Computed values

[HSE06] beta-silicon nitride, N on the Si site, charge +2, spin 1/2, about Cs symmetry, nucleus: N with 2 Si at 1.72 Å, with the most spin: ¹⁴N Fermi contact hyperfine constant = 24.0 MHz, ¹⁴N anisotropic hyperfine constant b (A∥ = a + 2b) = 37.5 MHz, quadrupolar coupling constant CQ for nitrogen-14 = 5.24 MHz, η_EFG = 0.65, ∫(ρ↑ − ρ↓) dV over the atom's Voronoi cell = 0.788 electrons, net s-electron spin within the atom's projector augmented-wave sphere = 0.018 electrons